{"compound": "monoclinic W3MoS2Te6", "space_group": "Pm", "system": "chlorine substitutional on tellurium (Cl(Te)) (site 1 of 6), dopant: Cl, 16.7%", "method": "DFT (LDA)", "density of electronic states g(E) within roughly 0.4 eV on either side of the Fermi level [states/eV per atom]": 0.279}